Calculated properties

Calculations on a neutral Te-on-S antisite defect (site 6 of 7) in Mo2V2S7Te (P3m1, #156) (36-atom host supercell) with r²SCAN (remark: doubtful) yield a density of electronic states g(E) within roughly 0.4 eV on either side of the Fermi level of 0.206 states/eV per atom.

With r²SCAN, we obtain for La6Ni4N6SbP3 (Amm2, #38) a density of electronic states g(E) within roughly 0.4 eV on either side of the Fermi level of 0.320 states/eV per atom and an energy relative to the composition-weighted average of La3Ni2N3P2 and La3Ni2N3Sb2 in their I4/mmm forms of 12.07 meV per atom.